Simulation summary

a-In-Ga-Zn-O (In:Ga:Zn = 1:4:1) containing an O_i defect, charge 0, as a peroxide ion, with O bonded to In at 2.17 Å, In at 2.23 Å, and O bonded to Ga at 1.93 Å, Ga at 2.02 Å
functional: r²SCAN
remark: a learned potential made the glass
O-O bond length: 1.470 Å
highest harmonic wavenumber of the defect's atoms, with the host held: 903 cm-1
mean Bader charge of that O: -0.71 e

self-trapped holes (a peroxide at charge +2) in amorphous In-Ga-Zn oxide (In:Ga:Zn = 3:1:1), charge +2, as a peroxide ion, with O bonded to In at 2.20 Å, In at 2.34 Å, and O bonded to Ga at 1.87 Å, In at 2.35 Å
functional: r²SCAN
remark: a learned potential made the glass; the holes would rather be in the valence band
O-O bond length: 1.490 Å
highest harmonic wavenumber of the defect's atoms, with the host held: 856 cm-1
mean Bader charge of that O: -0.71 e

oxygen interstitial in a-In₂O₃, charge 0, as a peroxide ion, with O bonded to In at 2.12 Å, In at 2.20 Å, and O bonded to In at 2.17 Å, In at 2.21 Å
functional: r²SCAN
remark: a learned potential made the glass
O-O bond length: 1.496 Å
highest harmonic wavenumber of the defect's atoms, with the host held: 870 cm-1
mean Bader charge of that O: -0.70 e

single O₂ molecule in an interstitial position in low-density (4.75 g/cm³) amorphous InGaZnO₄, charge -1, as a superoxide ion, with O bonded to In at 2.53 Å, In at 2.58 Å, and O bonded to Zn at 2.18 Å, In at 2.26 Å
functional: r²SCAN
remark: a learned potential made the glass
O-O bond length: 1.322 Å
highest harmonic wavenumber of the defect's atoms, with the host held: 1170 cm-1
mean Bader charge of that O: -0.39 e

oxygen interstitial (O_i) in amorphous In-Ga oxide with In:Ga = 1:5, charge 0, as a peroxide ion, with O bonded to Ga at 1.93 Å, Ga at 2.01 Å, and O bonded to Ga at 1.94 Å, Ga at 2.18 Å
functional: r²SCAN
remark: a learned potential made the glass
O-O bond length: 1.461 Å
highest harmonic wavenumber of the defect's atoms, with the host held: 930 cm-1
mean Bader charge of that O: -0.71 e

an interstitial O2 molecule in amorphous In-Ga oxide (In:Ga = 1:2), charge -2, as a peroxide ion, with O bonded to Ga at 1.90 Å, In at 2.22 Å, In at 2.39 Å, and O bonded to In at 2.18 Å, In at 2.25 Å
functional: r²SCAN
remark: a learned potential made the glass
O-O bond length: 1.496 Å
highest harmonic wavenumber of the defect's atoms, with the host held: 892 cm-1
mean Bader charge of that O: -0.73 e

oxygen interstitial (O_i) in amorphous In-Ga oxide with In:Ga = 2:1, charge 0, as a peroxide ion, with O bonded to Ga at 2.02 Å, Ga at 2.02 Å, In at 2.30 Å, and O bonded to In at 2.20 Å, In at 2.21 Å
functional: r²SCAN
remark: a learned potential made the glass
O-O bond length: 1.475 Å
highest harmonic wavenumber of the defect's atoms, with the host held: 853 cm-1
mean Bader charge of that O: -0.70 e

interstitial O₂ molecule in amorphous In-Ga-Zn oxide (In:Ga:Zn = 1:2:1), charge -1, as a superoxide ion, with O bonded to Ga at 2.02 Å, and O bonded to no metal
functional: r²SCAN
remark: a learned potential made the glass
O-O bond length: 1.324 Å
highest harmonic wavenumber of the defect's atoms, with the host held: 1169 cm-1
mean Bader charge of that O: -0.38 e

self-trapped-hole peroxide state (q = +2) in a-In-Ga-Zn-O with In:Ga:Zn = 1:1:2, charge +2, as a peroxide ion, with O bonded to Zn at 1.96 Å, Zn at 2.09 Å, In at 2.22 Å, and O bonded to Zn at 2.09 Å, In at 2.22 Å
functional: r²SCAN
remark: a learned potential made the glass; the holes would rather be in the valence band
O-O bond length: 1.537 Å
highest harmonic wavenumber of the defect's atoms, with the host held: 787 cm-1
mean Bader charge of that O: -0.73 e

an interstitial O2 molecule in amorphous In-Zn oxide (In:Zn = 5:1), charge -2, as a peroxide ion, with O bonded to In at 2.26 Å, In at 2.26 Å, In at 2.51 Å, and O bonded to In at 2.13 Å, In at 2.43 Å
functional: r²SCAN
remark: a learned potential made the glass; in a larger cell the conduction band may take its electrons
O-O bond length: 1.486 Å
highest harmonic wavenumber of the defect's atoms, with the host held: 857 cm-1
mean Bader charge of that O: -0.72 e

a-In-Ga-Zn-O (In:Ga:Zn = 2:1:2) containing an O_i defect, charge 0, as a peroxide ion, with O bonded to Zn at 1.99 Å, Zn at 2.05 Å, and O bonded to Ga at 2.10 Å, In at 2.24 Å, Zn at 2.25 Å
functional: r²SCAN
remark: a learned potential made the glass
O-O bond length: 1.473 Å
highest harmonic wavenumber of the defect's atoms, with the host held: 896 cm-1
mean Bader charge of that O: -0.71 e

an interstitial O2 molecule in amorphous In-Zn oxide (In:Zn = 1:5), charge -1, as a superoxide ion, with O bonded to Zn at 2.05 Å, Zn at 2.38 Å, and O bonded to Zn at 2.10 Å, Zn at 2.18 Å
functional: r²SCAN
remark: a learned potential made the glass
O-O bond length: 1.324 Å
highest harmonic wavenumber of the defect's atoms, with the host held: 1168 cm-1
mean Bader charge of that O: -0.41 e

molecule of O₂ occupying an interstice in an amorphous oxide of In and Zn in the atomic ratio 1:1, charge -2, as a peroxide ion, with O bonded to In at 2.20 Å, Zn at 2.21 Å, and O bonded to In at 2.17 Å, In at 2.37 Å
functional: r²SCAN
remark: a learned potential made the glass; in a larger cell the conduction band may take its electrons
O-O bond length: 1.490 Å
highest harmonic wavenumber of the defect's atoms, with the host held: 823 cm-1
mean Bader charge of that O: -0.71 e

molecule of O₂ occupying an interstice in an amorphous oxide of Ga and Zn in the atomic ratio 1:5, charge -1, as a superoxide ion, with O bonded to Zn at 2.02 Å, Zn at 2.49 Å, and O bonded to Zn at 2.03 Å
functional: r²SCAN
remark: a learned potential made the glass
O-O bond length: 1.338 Å
highest harmonic wavenumber of the defect's atoms, with the host held: 1161 cm-1
mean Bader charge of that O: -0.40 e

an interstitial O2 molecule in amorphous In-Ga-Zn oxide (In:Ga:Zn = 3:2:1), charge -2, as a peroxide ion, with O bonded to In at 2.18 Å, In at 2.22 Å, and O bonded to Ga at 1.98 Å, Ga at 2.00 Å, In at 2.64 Å
functional: r²SCAN
remark: a learned potential made the glass
O-O bond length: 1.467 Å
highest harmonic wavenumber of the defect's atoms, with the host held: 901 cm-1
mean Bader charge of that O: -0.73 e

interstitial O₂ molecule in amorphous In-Ga-Zn oxide (In:Ga:Zn = 4:2:3), charge -2, as a peroxide ion, with O bonded to In at 2.21 Å, In at 2.21 Å, and O bonded to Zn at 2.13 Å, In at 2.27 Å
functional: r²SCAN
remark: a learned potential made the glass
O-O bond length: 1.475 Å
highest harmonic wavenumber of the defect's atoms, with the host held: 867 cm-1
mean Bader charge of that O: -0.71 e